Computed values

Q: What does r2SCAN ΔSCF give for Hg_{Ge} in rutile GeO₂ (space group #136) (charge -2, atom: O with 2 Ge at 1.79 to 1.80 Å and 1 Hg at 2.19 Å, 2.2 Å from the defect) (remark: such values missed their lab check)?
A: The O 1s core-level shift relative to the perfect crystal is -1.80 eV, the O 1s initial-state CLS vs. defect-free bulk is -1.82 eV and the final-state contribution to the O 1s core-level shift relative to the perfect crystal is 0.02 eV.

Q: What does r2SCAN ΔSCF give for an O atom (neighbours Ga at 1.85 Å (which has 4 O), Ga at 1.90 Å (4 O), Ga at 1.92 Å (5 O); 3.09 Å from the defect) at an O vacancy holding one H (charge -1; as H on metal; the missing O was bonded to 3 Ga; nearest metals Ga at 1.8 Å, Ga at 1.8 Å, Ga at 2.6 Å, Ga at 3.4 Å and Ga at 3.5 Å) in amorphous In-Ga-O with In:Ga = 1:5 (remark: not checked against measurements; a learned potential made the glass; metals trap two of the electrons, and in HSE06 such forms are almost never as stable as charge +1; includes a lasting rearrangement of the glass; without the cell's charged background, about 0.2 eV higher per unit of positive charge)?
A: The O 1s core-level binding energy shift relative to the O average in the defect-free film is -0.14 eV.

Task: estimate the HSE06 ΔSCF on r2SCAN geometries result for an O atom (neighbours Ga at 1.91 Å (which has 5 O), Zn at 2.12 Å (4 O), In at 2.12 Å (5 O), In at 2.37 Å (6 O); 2.41 Å from the defect) at an O vacancy (charge +2; the missing O was bonded to 2 Ga and 1 Zn; nearest metals Ga at 1.9 Å, Zn at 2.1 Å, Ga at 2.6 Å, Ga at 3.4 Å and Ga at 3.4 Å) in amorphous mixed oxide of indium, gallium and zinc in the atomic proportions 1:4:1 (remark: not checked against measurements; a learned potential made the glass; includes a lasting rearrangement of the glass; without the cell's charged background, about 0.2 eV higher per unit of positive charge).
Answer: O 1s core-level binding energy shift relative to the O average in the defect-free film -0.10 eV

Task: estimate the PBEsol ΔSCF on r2SCAN geometries result for Al on Y's site next to interstitial O in cubic Y2O3 (space group Ia-3) (charge 0, on the Y site with 6 O at 2.25 to 2.33 Å, atom: O with 1 O at 1.49 Å, 1 Al at 1.92 Å and 2 Y at 2.46 to 2.61 Å, part of the defect) (remark: such values missed their lab check).
Answer: O 1s core-level shift relative to the perfect crystal 2.54 eV

Q: What does LAK ΔSCF on r2SCAN geometries give for an O atom (neighbours Ga at 1.81 Å (which has 4 O), Ga at 1.85 Å (4 O), In at 2.15 Å (6 O); 3.62 Å from the defect) at an O vacancy with one H 2.7 Å away (charge -1; as H on metal; the missing O was bonded to 1 In and 2 Ga; the metals nearest to the vacant site are Ga at 0.8 Å, In at 2.3 Å, Ga at 2.8 Å, Ga at 3.2 Å and Ga at 3.5 Å) in amorphous In-Ga-O with In:Ga = 1:2 (remark: not checked against measurements; a learned potential made the glass; metals trap two of the electrons, and in HSE06 such forms are almost never as stable as charge +1; without the cell's charged background, about 0.2 eV higher per unit of positive charge)?
A: The O 1s core-level binding energy shift relative to the O average in the defect-free film is -0.31 eV.

Q: What does PBEsol ΔSCF on r2SCAN geometries give for La on Hf's site next to P on Si's site in HfSiO4 (space group I41/amd) (charge 0, atom: O with 1 P at 1.53 Å, 1 Hf at 2.24 Å and 1 La at 2.51 Å, 1.5 Å from the defect) (remark: such values missed their lab check)?
A: The O 1s core-level shift relative to the perfect crystal is 0.81 eV.

Q: What does HSE06 ΔSCF on r2SCAN geometries give for a Li_{Mg}-B_{Mg} pair in MgO (space group #225) (charge 0, atom: O with 1 B at 1.40 Å, 4 Mg at 2.17 to 2.47 Å and 1 Li at 2.23 Å, 1.4 Å from the defect) (remark: such values missed their lab check)?
A: The O 1s core-level shift relative to the perfect crystal is 1.68 eV.

Q: What does r2SCAN ΔSCF on r2SCAN+rVV10 geometries give for an O atom (in C9H21O3Ti; bonded to C and Ti; one of 3 alike) of the adsorbed product of the step O-SiMe3* + Ti(OiPr)4 → O-Ti(OiPr)3* + SiMe3(OiPr) (earlier: SiMe3(NMe2) binds at O-H and loses NMe2 as HNMe2) on hydroxylated α-cristobalite SiO₂(101) (single silanols, 4.9 OH/nm²) (adsorption density 0.61 nm⁻²) (remark: not checked against measurements; the product may have lower forms)?
A: The ΔE_B O 1s vs. gas-phase Ti(OiPr)4 O bonded to C and Ti is 0.77 eV, the initial-state part of the O 1s shift (relative to O bonded to C and Ti in gaseous Ti(OiPr)4) is 1.37 eV and the final-state (screening) part of the O 1s shift (relative to O bonded to C and Ti in gaseous Ti(OiPr)4) is -0.60 eV.

Task: estimate the HSE06 ΔSCF on r2SCAN geometries result for an O atom (neighbours Ga at 1.81 Å (which has 4 O), In at 2.11 Å (6 O), In at 2.15 Å (5 O)) in amorphous mixed oxide of indium, gallium and zinc in the atomic proportions 2:3:1 (quenched structure 8, no defects) (remark: not checked against measurements; a learned potential made the glass).
Answer: O 1s core-level binding energy shift relative to the O average in the defect-free film 0.12 eV

Q: What does PBEsol ΔSCF on r2SCAN geometries give for an O atom (bonded to 3 Al at 1.80 to 1.90 Å; 3.8 Å into the amorphous Al2O3 from the electrode's outer plane) in a stack of amorphous Al2O3 between TaN(001) electrodes (remark: atoms' shifts narrowly missed their lab check; one small model of the interface; the stack has a lower, rebuilt form; the shift's zero is unsure by a few tenths of an eV)?
A: The O 1s peak shift toward higher binding energy from the average position in a-Al₂O₃ at 3 to 5.5 Å from the metal surface is -0.54 eV, the O 1s BE shift excluding final-state screening, referenced to the mean line of the amorphous Al₂O₃ region 3 to 5.5 Å from the metal is -0.48 eV and the O 1s binding-energy shift due to final-state effects (reference: average line in amorphous Al₂O₃, 3 to 5.5 Å from the metal) is -0.06 eV.

Q: What does r2SCAN ΔSCF on r2SCAN+rVV10 geometries give for an O atom (in C4H10AlO; bonded to C and Al, and to W of the surface) of the adsorbed product of the step AlMe2(OiPr) → AlMe(OiPr)* + Me* on bare W(110) surface (adsorption density 0.88 nm⁻²) (remark: not checked against measurements; the product may have lower forms)?
A: The core-level O 1s binding-energy shift (relative to O bonded to C and Al in gaseous AlMe2(OiPr), after adding the adsorbate-free surface's work function) is -0.24 eV, the initial-state part of the O 1s shift (relative to O bonded to C and Al in gaseous AlMe2(OiPr), after adding the adsorbate-free surface's work function) is 2.61 eV and the final-state (screening) part of the O 1s shift (relative to O bonded to C and Al in gaseous AlMe2(OiPr), after adding the adsorbate-free surface's work function) is -2.85 eV.

Task: estimate the HSE06 ΔSCF on r2SCAN geometries result for an O atom (neighbours Ga at 1.88 Å (which has 4 O), Ga at 1.88 Å (4 O), Zn at 2.04 Å (3 O); 3.13 Å from the defect) at an O vacancy with one H 2.4 Å away (charge -1; as H on metal; the missing O was bonded to 1 Ga and 3 Zn; the metals nearest to the vacant site are Zn at 1.6 Å, Ga at 1.8 Å, Zn at 2.0 Å, Zn at 2.5 Å and Zn at 3.5 Å) in amorphous Ga-Zn oxide (Ga:Zn = 1:2) (remark: not checked against measurements; a learned potential made the glass; metals trap two of the electrons, and in HSE06 such forms are almost never as stable as charge +1; without the cell's charged background, about 0.2 eV higher per unit of positive charge).
Answer: O 1s core-level binding energy shift relative to the O average in the defect-free film -0.29 eV

Task: estimate the HSE06 ΔSCF result for an O atom (bonded to 1 H at 0.96 Å and 2 Al at 1.89 to 1.99 Å; bonded to the added H; 2.6 Å into the amorphous Al2O3 from the interface) at interstitial H (charge +1; 1.9 Å into the amorphous Al2O3 from the interface) in a stack of amorphous HfO2 on amorphous Al2O3 (remark: atoms' shifts narrowly missed their lab check; one small model of the interface).
Answer: E_B − ⟨E_B⟩ for O 1s (average taken inside the amorphous Al₂O₃ without the defect) 2.53 eV

Task: estimate the r2SCAN ΔSCF on HSE06 geometries result for an O atom (bonded to 1 Si at 1.64 Å and 2 Zr at 2.08 to 2.75 Å; 3.5 Å from the defect's centre; 0.9 Å into the amorphous SiO2 from the interface) at interstitial H (charge +1; 2.0 Å into the amorphous SiO2 from the interface) in a stack of a-ZrO₂/a-SiO₂ stack (remark: atoms' shifts narrowly missed their lab check; one small model of the interface; includes this model's interface dipole).
Answer: E_B − ⟨E_B⟩ for O 1s (average taken inside the amorphous ZrO₂ without the defect) 0.99 eV

Q: What does PBEsol ΔSCF on HSE06 geometries give for an O atom (bonded to 4 Al at 1.87 to 2.20 Å; 4.7 Å from the defect's centre; 4.0 Å into the amorphous Al2O3 from the interface at the C face (000-1) of 4H-SiC) at an O vacancy (charge +2; 1.8 Å into the amorphous Al2O3 from the interface at the C face (000-1) of 4H-SiC) in a stack of heterostructure of Al₂O₃ on 4H-SiC with (0001) substrate orientation (remark: atoms' shifts narrowly missed their lab check; one small model of the interface; includes a wider rearrangement of the stack; atoms move off their sites)?
A: The E_B(O 1s, with defect) − E_B(O 1s, same atom without defect) is 1.70 eV, the initial-state contribution to the O 1s core-level shift relative to the same atom without the defect is 1.82 eV and the final-state (screening) contribution to the O 1s binding energy shift relative to the same atom in the defect-free structure is -0.12 eV.

Q: What does LAK ΔSCF on r2SCAN geometries give for an O atom (of a hydroxyl; neighbours Zn at 1.96 Å (which has 4 O), Zn at 2.00 Å (4 O), Zn at 2.21 Å (4 O); H at 0.979 Å; 0.98 Å from the defect) at interstitial H (charge +1; as a hydroxyl; nearest metals Zn at 2.4 Å, Zn at 2.4 Å, Zn at 2.6 Å, Ga at 2.8 Å and Zn at 2.8 Å) in amorphous mixed oxide of indium, gallium and zinc in the atomic proportions 1:3:6 (remark: a learned potential made the glass; includes a lasting rearrangement of the glass; without the cell's charged background, about 0.2 eV higher per unit of positive charge)?
A: The O 1s core-level binding energy shift relative to the O average in the defect-free film is 1.94 eV.

Q: What does r2SCAN ΔSCF on r2SCAN+rVV10 geometries give for an O atom (in CHO2; bonded to C, and to La of the surface; accepting an H bond from O) of the adsorbed product of the step OH* + HCOOH → O2CH* + H2O on hydroxylated hexagonal La2O3(0001), with 10.0 OH per nm² (coverage 0.83 per nm²) (remark: not checked against measurements; one of several forms of this termination; the surface is metastable, as it has a lower form; the product may have lower forms; a little less sure, as it converged slowly)?
A: The E_B(O 1s) − E_B(O 1s, O bonded to C in HCOOH gas) is -2.98 eV and the final-state term of ΔBE(O 1s) vs. gas-phase HCOOH (reference O bonded to C) is -1.98 eV.

Task: estimate the r2SCAN ΔSCF on HSE06 geometries result for an O atom (bonded to 2 Al at 1.82 to 1.84 Å and 1 Ga at 1.91 Å; 3.7 Å from the defect's centre; 0.9 Å into the amorphous Al2O3 from the interface at the Ga face (0001) of Al0.25Ga0.75N) at interstitial H (charge +1; 0.7 Å into the amorphous Al2O3 from the interface at the Ga face (0001) of Al0.25Ga0.75N) in a stack of Al₂O₃/Al₀.₂₅Ga₀.₇₅N(0001) (remark: atoms' shifts narrowly missed their lab check; one small model of the interface; the glass has partly ordered; a bond of the stack has broken).
Answer: E_B − ⟨E_B⟩ for O 1s (average taken inside the amorphous Al₂O₃ without the defect) 0.45 eV

Task: estimate the HSE06 ΔSCF result for an O atom (bonded to 1 Si at 1.61 Å and 1 Hf at 2.01 Å with an angle of 141°; 0.1 Å into the amorphous SiO2 from the SiO2/HfO2 interface nearest the channel's lower face) in a stack of HfO₂/SiO₂/Si₀.₅Ge₀.₅(001) (channel strained to Si) (remark: atoms' shifts narrowly missed their lab check; one small model of the interface; the alloy is an ordered stand-in).
Answer: O 1s core-electron binding-energy shift ΔE_b against the interior average of the amorphous SiO₂ on the top face of the channel -1.39 eV

Q: What does r2SCAN ΔSCF give for C on O's site next to Li on Ga's site in β-Ga2O3 (space group C2/m) (charge +2, on the O site with 3 Ga at 1.84 to 1.94 Å, the O site with 4 Ga at 1.87 to 2.07 Å and the Ga site with 6 O at 1.94 to 2.08 Å, atom: O with 1 C at 1.30 Å, 1 Ga at 2.01 Å and 1 Li at 2.25 Å, part of the defect) (remark: such values missed their lab check)?
A: The O 1s core-level shift with respect to the site-averaged pristine bulk value is 2.34 eV, the O 1s initial-state CLS vs. site-averaged O in the defect-free host is 2.02 eV and the final-state contribution to the O 1s core-level shift relative to the average over O sites in the perfect crystal is 0.32 eV.

Task: estimate the HSE06 ΔSCF on r2SCAN+rVV10 geometries result for an O atom (bonded to N, and to Ga of the surface) of intact adsorbed N2O on clean GaN(101̄0) slab (adsorption density 1.01 nm⁻²) (remark: not checked against measurements).
Answer: E_B(O 1s) − E_B(O 1s, O bonded to N in N₂O gas) -5.33 eV

Q: What does r2SCAN ΔSCF on HSE06 geometries give for an O atom (bonded to 4 Hf at 2.07 to 2.78 Å; 4.7 Å from the defect's centre; 4.0 Å into the amorphous HfO2 from the interface) at an O vacancy (charge +2; 0.4 Å into the amorphous HfO2 from the interface) in a stack of a-HfO₂/a-In₃GaZn₂O₈ stack (remark: atoms' shifts narrowly missed their lab check; one small model of the interface; includes a wider rearrangement of the stack; atoms move off their sites)?
A: The E_B(O 1s, with defect) − E_B(O 1s, same atom without defect) is 0.65 eV.

Q: What does LAK ΔSCF on r2SCAN geometries give for an O atom (neighbours Zn at 1.91 Å (which has 4 O), Zn at 1.92 Å (4 O), Zn at 1.92 Å (4 O), Zn at 2.41 Å (4 O); 2.79 Å from the defect) at interstitial H (charge -1; as H on metal; nearest metals Zn at 1.6 Å, Zn at 1.6 Å, Zn at 2.8 Å, Zn at 2.9 Å and Zn at 3.2 Å) in amorphous Ga-Zn-O with Ga:Zn = 1:5 (remark: not checked against measurements; a learned potential made the glass; usually not the lowest form at this charge; includes a lasting rearrangement of the glass; without the cell's charged background, about 0.2 eV higher per unit of positive charge)?
A: The O 1s core-level binding energy shift relative to the O average in the defect-free film is -0.59 eV.

Task: estimate the HSE06 ΔSCF result for an O atom (bonded to 2 Si at 1.60 to 1.76 Å with an angle of 116°; 2.9 Å from the defect's centre; 0.4 Å into the amorphous SiO2 from the interface at the C face (000-1) of 4H-SiC) at a Si vacancy (charge -1; spin moment 1 μB; 1.4 Å into the 4H-SiC from the interface at the C face (000-1) of 4H-SiC) in a stack of SiO₂ on 4H-SiC(0001) and (000-1) (remark: atoms' shifts narrowly missed their lab check; one small model of the interface; the mean of any spin-split line; atoms move off their sites).
Answer: E_B(O 1s, with defect) − E_B(O 1s, same atom without defect) -1.92 eV

Task: estimate the r2SCAN ΔSCF result for an O atom (neighbours In at 2.14 Å (which has 6 O), In at 2.16 Å (5 O), In at 2.17 Å (6 O), In at 2.27 Å (5 O); 2.53 Å from the defect) at an O vacancy holding two H (charge 0; as two H on metals; the missing O was bonded to 1 In and 2 Ga; nearest metals Ga at 2.0 Å, Ga at 2.1 Å, In at 2.4 Å, In at 2.9 Å and Ga at 3.6 Å) in amorphous In-Ga oxide (In:Ga = 2:1) (remark: not checked against measurements; a learned potential made the glass).
Answer: O 1s core-level binding energy shift relative to the O average in the defect-free film -0.02 eV

Task: estimate the LAK ΔSCF on r2SCAN geometries result for an O atom (neighbours Zn at 1.92 Å (which has 4 O), Zn at 2.01 Å (4 O), In at 2.22 Å (5 O), In at 2.27 Å (6 O)) in amorphous In-Zn-O with In:Zn = 1:1 (quenched structure 7, no defects) (remark: not checked against measurements; a learned potential made the glass).
Answer: O 1s core-level binding energy shift relative to the O average in the defect-free film -0.23 eV

Q: What does PBEsol ΔSCF on HSE06 geometries give for an O atom (bonded to 2 Ge at 1.72 to 1.79 Å with an angle of 138°; 3.4 Å from the defect's centre; 0.5 Å into the amorphous GeO2 from the interface) at a Ge dangling bond (backed by three Ge) (charge -1; 0.5 Å into the Ge from the interface) in a stack of GeO₂/Ge(111) stack (remark: atoms' shifts narrowly missed their lab check; one small model of the interface)?
A: The E_B(O 1s, with defect) − E_B(O 1s, same atom without defect) is -0.24 eV, the initial-state contribution to the O 1s core-level shift relative to the same atom without the defect is -0.24 eV and the final-state (screening) contribution to the O 1s binding energy shift relative to the same atom in the defect-free structure is 0.00 eV.

Q: What does HSE06 ΔSCF on r2SCAN+rVV10 geometries give for an O atom (in C4H11O3Ti; bonded to H and Ti; accepting an H bond from O, donating an H bond to O) of the adsorbed product of the step O-Ti(OEt)3* + H2O → O-Ti(OH)(OEt)2* + EtOH (earlier: Ti(OEt)4 monomer binds at O-H and loses OEt as EtOH) on hydroxylated (001) surface of anatase TiO₂ with 4.7 terminal OH groups per nm² (adsorption density 0.78 nm⁻²) (remark: not checked against measurements; the real surface's full reconstruction is left out; the product may have lower forms)?
A: The XPS chemical shift of O 1s vs. O bonded to 2 H in H₂O(g) is -3.36 eV.

Task: estimate the LAK ΔSCF on r2SCAN geometries result for an O atom (of a hydroxyl; neighbours Zn at 1.94 Å (which has 4 O), Zn at 2.07 Å (4 O), In at 2.30 Å (6 O); H at 0.985 Å; 0.99 Å from the defect) at an O vacancy holding two H (charge +2; as one H on metal and a hydroxyl; the missing O was bonded to 2 In and 2 Zn; nearest metals Zn at 1.9 Å, In at 2.2 Å, In at 2.5 Å, Zn at 2.6 Å and Ga at 3.3 Å) in amorphous mixed oxide of indium, gallium and zinc in the atomic proportions 1:1:2 (remark: a learned potential made the glass; without the cell's charged background, about 0.2 eV higher per unit of positive charge).
Answer: O 1s core-level binding energy shift relative to the O average in the defect-free film 1.82 eV

Task: estimate the LAK ΔSCF on r2SCAN geometries result for an O atom (neighbours Ga at 1.81 Å (which has 4 O), Zn at 2.00 Å (4 O), In at 2.11 Å (5 O)) in amorphous mixed oxide of indium, gallium and zinc in the atomic proportions 2:1:2 (quenched structure 6, no defects) (remark: not checked against measurements; a learned potential made the glass).
Answer: O 1s core-level binding energy shift relative to the O average in the defect-free film -0.17 eV

Q: What does r2SCAN ΔSCF give for an O atom (neighbours Ga at 1.86 Å (which has 5 O), Zn at 2.08 Å (5 O), In at 2.25 Å (5 O); 3.36 Å from the defect) at an O vacancy with one H 3.2 Å away (charge -1; as H on metal; the missing O was bonded to 3 In and 1 Ga; the metals nearest to the vacant site are Zn at 1.4 Å, In at 1.8 Å, In at 2.3 Å, Ga at 3.0 Å and Ga at 3.5 Å) in amorphous InGaZnO4 of low density (5.53 g/cm³) (remark: not checked against measurements; a learned potential made the glass; metals trap two of the electrons, and in HSE06 such forms are almost never as stable as charge +1; includes a lasting rearrangement of the glass; without the cell's charged background, about 0.2 eV higher per unit of positive charge)?
A: The O 1s core-level binding energy shift relative to the O average in the defect-free film is -1.27 eV.

Task: estimate the PBEsol ΔSCF on r2SCAN+rVV10 geometries result for an O atom (bonded to H and C, and to Al of the surface) of intact adsorbed hexafluoroacetylacetone (enol) on bare Al(111) (coverage 0.91 per nm²) (remark: not checked against measurements).
Answer: core-level O 1s binding-energy shift (relative to O bonded to H and C in gaseous Hhfac, after adding the adsorbate-free surface's work function) -2.45 eV